Computed values

β-phase ZrF$_{4}$(100), reaction Zr* + 4 F* + 4 CH3COOH(g) → Zr vacancy + Zr(CH3COO)4(g) + 4 HF(g) at a top Zr atom (originally bonded to 6 F), 1.54 nm² supercell; r2SCAN+rVV10 (remark: this method missed its lab check on which materials etch); overall reaction energy per atom removed: 3.82 eV